* a-(HfO$_2$)$_{0.638}$(ZrO$_2$)$_{0.298}$(Al$_2$O$_3$)$_{0.064}$: r2SCAN+rVV10 (remark: a learned potential made the glass; this method failed its lab check; its conductivities tend to be low) Allen-Feldman thermal conductivity at 300 K 0.900 W/(m K), thermal diffusivity at 300 K 0.349 mm²/s
* a-(SnO$_2$)$_{0.765}$(Al$_2$O$_3$)$_{0.235}$: r2SCAN+rVV10 (remark: a learned potential made the glass; this method failed its lab check; its conductivities tend to be low) Allen-Feldman thermal conductivity at 300 K 0.875 W/(m K), thermal diffusivity at 300 K 0.350 mm²/s
* a-(La$_2$O$_3$)$_{0.695}$(HfO$_2$)$_{0.305}$: r2SCAN+rVV10 (remark: a learned potential made the glass; this method failed its lab check; its conductivities tend to be low) Allen-Feldman thermal conductivity at 300 K 0.741 W/(m K), thermal diffusivity at 300 K 0.345 mm²/s
* a-(ZnO)$_{0.851}$(Ga$_2$O$_3$)$_{0.149}$: r2SCAN+rVV10 (remark: a learned potential made the glass; this method failed its lab check; its conductivities tend to be low) Allen-Feldman thermal conductivity at 300 K 0.781 W/(m K), thermal diffusivity at 300 K 0.291 mm²/s
* a-(In$_2$O$_3$)$_{0.802}$(SiO$_2$)$_{0.198}$: r2SCAN+rVV10 (remark: a learned potential made the glass; this method failed its lab check; its conductivities tend to be low) Allen-Feldman thermal conductivity at 300 K 0.720 W/(m K), thermal diffusivity at 300 K 0.298 mm²/s
* amorphous Si31As19Se37Te13: r2SCAN+rVV10 (remark: a learned potential made the glass; this method failed its lab check; its conductivities tend to be low) Allen-Feldman thermal conductivity at 300 K 0.149 W/(m K), thermal diffusivity at 300 K 0.121 mm²/s
* a-(Ta$_2$O$_5$)$_{0.527}$(ZrO$_2$)$_{0.473}$: r2SCAN+rVV10 (remark: a learned potential made the glass; this method failed its lab check; its conductivities tend to be low) Allen-Feldman thermal conductivity at 300 K 0.751 W/(m K), thermal diffusivity at 300 K 0.329 mm²/s
* amorphous Ti50La26Si24 oxide: r2SCAN+rVV10 (remark: a learned potential made the glass; this method failed its lab check; its conductivities tend to be low) Allen-Feldman thermal conductivity at 300 K 0.834 W/(m K), thermal diffusivity at 300 K 0.366 mm²/s
* a-(TiO$_2$)$_{0.65}$(ZrO$_2$)$_{0.27}$(SiO$_2$)$_{0.08}$: r2SCAN+rVV10 (remark: a learned potential made the glass; this method failed its lab check; its conductivities tend to be low) Allen-Feldman thermal conductivity at 300 K 1.13 W/(m K), thermal diffusivity at 300 K 0.436 mm²/s
* a-Ge$_{25}$As$_{14}$Se$_{61}$: r2SCAN+rVV10 (remark: a learned potential made the glass; this method failed its lab check; its conductivities tend to be low) Allen-Feldman thermal conductivity at 300 K 0.150 W/(m K), thermal diffusivity at 300 K 0.115 mm²/s
* a-(SiO$_2$)$_{0.837}$(P$_2$O$_5$)$_{0.163}$: r2SCAN+rVV10 (remark: a learned potential made the glass; this method failed its lab check; its conductivities tend to be low) Allen-Feldman thermal conductivity at 300 K 0.800 W/(m K), thermal diffusivity at 300 K 0.466 mm²/s
* a-(Nb$_2$O$_5$)$_{0.439}$(SiO$_2$)$_{0.374}$(ZrO$_2$)$_{0.187}$: r2SCAN+rVV10 (remark: a learned potential made the glass; the cells have voids; this method failed its lab check; its conductivities tend to be low) Allen-Feldman thermal conductivity at 300 K 0.728 W/(m K), thermal diffusivity at 300 K 0.366 mm²/s
* a-Sn$_{11}$Te$_{89}$: r2SCAN+rVV10 (remark: a learned potential made the glass; this method failed its lab check; its conductivities tend to be low) Allen-Feldman thermal conductivity at 300 K 0.161 W/(m K), thermal diffusivity at 300 K 0.140 mm²/s
* a-La$_{18.18}$Hf$_{18.18}$O$_{63.64}$ (at.%): r2SCAN+rVV10 (remark: a learned potential made the glass; this method failed its lab check; its conductivities tend to be low) Allen-Feldman thermal conductivity at 300 K 0.761 W/(m K), thermal diffusivity at 300 K 0.332 mm²/s
* a-Ge$_{33}$Te$_{35}$Se$_{32}$: r2SCAN+rVV10 (remark: a learned potential made the glass; this method failed its lab check; its conductivities tend to be low) Allen-Feldman thermal conductivity at 300 K 0.135 W/(m K), thermal diffusivity at 300 K 0.108 mm²/s
* a-Ge$_{40}$Te$_{60}$ (at.%): r2SCAN+rVV10 (remark: a learned potential made the glass; this method failed its lab check; its conductivities tend to be low) Allen-Feldman thermal conductivity at 300 K 0.156 W/(m K), thermal diffusivity at 300 K 0.124 mm²/s
* a-Ga$_{18}$Se$_{33}$S$_{49}$: r2SCAN+rVV10 (remark: a learned potential made the glass; this method failed its lab check; its conductivities tend to be low) Allen-Feldman thermal conductivity at 300 K 0.160 W/(m K), thermal diffusivity at 300 K 0.113 mm²/s
* a-(Al$_2$O$_3$)$_{0.85}$(La$_2$O$_3$)$_{0.15}$: r2SCAN+rVV10 (remark: a learned potential made the glass; this method failed its lab check; its conductivities tend to be low) Allen-Feldman thermal conductivity at 300 K 1.16 W/(m K), thermal diffusivity at 300 K 0.496 mm²/s
* a-Si$_{0.81}$Al$_{0.12}$Zr$_{0.07}$O$_{0.496}$N$_{0.963}$: r2SCAN+rVV10 (remark: a learned potential made the glass; this method failed its lab check; its conductivities tend to be low) Allen-Feldman thermal conductivity at 300 K 1.15 W/(m K), thermal diffusivity at 300 K 0.555 mm²/s
* a-Ge$_{34}$Sb$_{13}$Te$_{23}$Se$_{30}$: r2SCAN+rVV10 (remark: a learned potential made the glass; this method failed its lab check; its conductivities tend to be low) Allen-Feldman thermal conductivity at 300 K 0.157 W/(m K), thermal diffusivity at 300 K 0.118 mm²/s
* amorphous As30Ge20Te50: r2SCAN+rVV10 (remark: a learned potential made the glass; this method failed its lab check; its conductivities tend to be low) Allen-Feldman thermal conductivity at 300 K 0.136 W/(m K), thermal diffusivity at 300 K 0.108 mm²/s
* a-(HfO$_2$)$_{0.514}$(La$_2$O$_3$)$_{0.215}$(Al$_2$O$_3$)$_{0.174}$(SiO$_2$)$_{0.097}$: r2SCAN+rVV10 (remark: a learned potential made the glass; this method failed its lab check; its conductivities tend to be low) Allen-Feldman thermal conductivity at 300 K 0.739 W/(m K), thermal diffusivity at 300 K 0.325 mm²/s
* a-(SiO$_2$)$_{0.565}$(SrO)$_{0.305}$(Al$_2$O$_3$)$_{0.13}$: r2SCAN+rVV10 (remark: a learned potential made the glass; this method failed its lab check; its conductivities tend to be low) Allen-Feldman thermal conductivity at 300 K 0.748 W/(m K), thermal diffusivity at 300 K 0.386 mm²/s
* a-(Al$_2$O$_3$)$_{0.481}$(SiO$_2$)$_{0.193}$(HfO$_2$)$_{0.178}$(SrO)$_{0.148}$: r2SCAN+rVV10 (remark: a learned potential made the glass; this method failed its lab check; its conductivities tend to be low) Allen-Feldman thermal conductivity at 300 K 0.957 W/(m K), thermal diffusivity at 300 K 0.425 mm²/s